Zn2SSe in Pmn21, +0.8% biaxial strain in the (010) plane / DFT (PBEsol) / E_strained − E_unstrained: 1.043 meV/atom / average of the two in-plane principal stresses (tension taken as positive): 0.997 GPa
Zr2Ni2ZnGe in Amm2, +1% uniaxial strain along [010] / DFT (PBEsol) / total magnetic moment per atom: 0.00 μB per atom
GeSi2O6 in C222, +3% uniaxial strain along [010] / HSE06@PBE / calculated direct band gap: 6.369 eV
Al2B4N5P in Cm, at 0.5 GPa / DFT-LDA / DOS near E_F (about ±0.4 eV): 0.088 states/eV per atom